Simulation summary

Within rev-vdW-DF2//r2SCAN+rVV10, the reaction Si-H* + InCp → Si-In* + CpH (ligand exchange on a hydrogen-ended surface) on H-terminated Si(100)-(2×1) with one H per dimer atom (1.18 nm² cell) (remark: not checked against measurements) is found to have an adsorption energy before reaction (negative if bound) of -0.33 eV, a reaction energy (from the separated reactants to the separated products) of 0.69 eV, a reaction energy (from the separated reactants to the adsorbed products, before desorption) of 0.20 eV and a desorption energy of the gaseous product of 0.49 eV.
Within r2SCAN+rVV10, the etch step (*O)3SiF + CF2(g) → (*O)2SiF-CF2-*O (CF2 inserting into the Si-O back bond) on amorphous SiO2 slab carrying 4.1 F atoms per nm² of surface (at a site with one Si that starts bonded to F at 1.56, O at 1.61, O at 1.62 and O at 1.64 Å, whose 1.62 Å bond breaks, 1.45 nm² cell) (remark: not checked against measurements; one patch of a glass that a learned potential made; one site of one small amorphous model; the surface is metastable, as it has a lower form) is found to have an adsorption energy before reaction (negative if bound) of -0.35 eV and a reaction energy (from the separated reactants to the product) of -1.39 eV.
Within rev-vdW-DF2//r2SCAN+rVV10, the etch step (*Ge)GeF3 + HF(g) → *GeH + GeF4(g) (HF breaking the last Ge-Ge back bond) on Ge(111), with one H on each top Ge atom (1.25 nm² cell) (remark: not checked against measurements) is found to have an adsorption energy before reaction (negative if bound) of -0.34 eV, a reaction energy (from the separated reactants to the separated products) of 0.65 eV, a reaction energy (from the separated reactants to the adsorbed products, before desorption) of 0.48 eV and a desorption energy of the gaseous product of 0.17 eV.